{"formula": "orthorhombic Hf2TaRh3Zn6 intermetallic", "sg": "Cmm2", "xc": "DFT (r2SCAN)", "transverse sound velocity v_t of the polycrystalline aggregate [km/s]": 2.279, "Debye temperature (elastic) [K]": 305.5}
{"formula": "stannite CuZn2InS4", "sg": "I-42m", "xc": "hybrid DFT (HSE06)", "calculated maximum gap around the Fermi energy [eV]": 2.056, "calculated energy gap between occupied and unoccupied states [eV]": 2.056}
{"formula": "monoclinic BaLa8Ir4 intermetallic", "sg": "C2/m", "case": "(110) slab, 12.3 Å slab", "xc": "vdW-DF2", "remark": "doubtful: it includes the strain energy of another functional's geometry", "surface energy γ [J/m2]": 0.95}
{"formula": "tetragonal zirconium titanium silicide (Zr2TiSi2)", "sg": "P4/mbm", "case": "(100) slab, 3.4 Å slab", "xc": "PBEsol+DMFT", "largest lasting magnetic moment of any d shell in the paramagnetic regime [Bohr magnetons]": 0.979, "max. instantaneous d moment [Bohr magnetons]": 1.829, "effective mass enhancement": 1.564}
{"formula": "Sr2CaO3", "sg": "P-3m1", "case": "Ba substituting for Sr, 1 in 8", "xc": "DFT (r2SCAN)", "cell parameter a [Å]": 3.585, "lattice constant c [Å]": 8.812, "⟨d_NN⟩ (dopant site, 6-fold coordination) [Å]": 2.642, "ΔV/V (per-atom volumes) [%]": 2.103}
{"formula": "B2 CaPd", "case": "N_i[0], 32-atom supercell", "xc": "r2SCAN+SOC", "DOS within ~0.4 eV of E_F [states/eV per atom]": 0.338}
{"formula": "rhombohedral CaTlSCl", "sg": "R3m", "xc": "optB88-vdW", "frequency of the lowest Γ-point optical mode (negative values denote imaginary frequencies) [cm-1]": 62.98}
{"formula": "tetragonal iridium cobalt germanide (IrCoGe2)", "sg": "P4/mmm", "case": "(110) slab, 4.1 Å slab", "xc": "PET-OMat-S (machine-learned potential)", "surface energy γ [J/m2]": 0.86}
{"formula": "niobium tin sulfide (NbSn3S8)", "case": "Vac_Sn[0] (site 2 of 2) in a sheet, 36-atom supercell", "xc": "r2SCAN+rVV10", "DOS within ~0.4 eV of E_F [states/eV per atom]": 0.305}
{"formula": "monoclinic SrSb2O6", "sg": "C2/m", "xc": "MS2", "formation energy per atom [eV atom⁻¹]": -1.99}
{"formula": "triclinic Rh2Pd13 intermetallic", "sg": "P-1", "case": "(001) slab, 7.6 Å slab", "xc": "DFT (r2SCAN)", "average nearest-neighbor distance ⟨d_NN⟩ [Å]": 2.642, "height difference between the highest and lowest nuclei in the film [Å]": 6.663, "separation of the closest pair of atoms [Å]": 2.586}
{"formula": "tetragonal NbPdZn2 intermetallic", "sg": "P4/mmm", "case": "(110) slab, 8.1 Å slab", "xc": "DFT (LDA)", "work function [eV]": 4.70}
{"formula": "monoclinic HfTi2SiO8", "sg": "P2", "case": "Vac_O[0] (next to 1 Si and 2 Ti), vs. pure elements, 24 atoms/cell", "xc": "hybrid DFT (HSE06)", "remark": "doubtful: it includes the strain energy of another functional's geometry", "formation enthalpy [eV]": 5.80}
{"formula": "triclinic strontium chromium nitride (Sr2CrN3)", "sg": "P-1", "case": "(001) slab, 18.1 Å slab", "xc": "hybrid DFT (HSE06)", "calculated energy band gap [eV]": 2.11}
{"formula": "rock-salt InP", "sg": "Fm-3m", "case": "Sc_In, 1/16 substitution", "xc": "hybrid DFT (HSE06)", "remark": "doubtful: it includes the strain energy of another functional's geometry", "energy of substitution [eV]": -2.62}
{"formula": "monoclinic magnesium cadmium zinc oxide (Mg2CdZnO4)", "sg": "Pm", "case": "Ag_Cd (site 1 of 2), 1/4 substitution", "xc": "DD-PBE0", "remark": "doubtful", "calculated maximum gap around the Fermi energy [eV]": 1.802}
{"formula": "orthorhombic CsRb3Ge2Cl6Br2", "sg": "Amm2", "xc": "GAM", "atomic volume [Å³/atom]": 35.4}
{"formula": "orthorhombic SrIn2Bi intermetallic", "sg": "Pmmn", "xc": "DFT (PBEsol)", "remark": "without LO-TO splitting", "top zone-centre optical mode [cm-1]": 140}
{"formula": "triclinic H6CdI2C2N2O2", "sg": "P-1", "case": "Vac_I[0], 30-atom supercell", "xc": "r2SCAN+rVV10", "total spin magnetic moment of the cell [Bohr magnetons]": 1, "largest atomic spin magnetic moment [Bohr magnetons]": 0.283}
{"formula": "monoclinic PdAg4Sn intermetallic", "sg": "C2/m", "case": "(010) slab, 8.5 Å slab", "xc": "DFT (r2SCAN)", "DOS within ~0.2 eV of E_F [states/eV per atom]": 0.286}
{"formula": "CaPtAl intermetallic", "case": "(100) thin film, t ≈ 7 Å, outermost Al atoms replaced with Si", "xc": "DFT (LDA)", "work function [eV]": 4.31}
{"formula": "hexagonal molybdenum ruthenium germanide (MoRuGe)", "sg": "P-6m2", "case": "(11-20) slab, 6.3 Å slab", "xc": "DFT (PBEsol)", "work function [eV]": 4.75}
{"formula": "orthorhombic HfZr3Co4 intermetallic", "sg": "Pmmm", "xc": "DFT (r2SCAN)", "cell parameter a [Å]": 3.144, "lattice parameter b [Å]": 4.453, "lattice constant c [Å]": 8.960}
{"formula": "CdSbO2Cl", "sg": "P21/m", "xc": "DFT (PBEsol)", "bulk modulus B_0 [GPa]": 56}